Calculated properties

According to r2SCAN+U, RaGdFe2O5 (space group P4/mmm) has an effective mass of electrons of 7.40 m₀.
According to r2SCAN+rVV10, (HCl)<sub>2</sub>(SeCl<sub>4</sub>) (space group No. 15) has an effective mass of electrons of 6.50 m₀.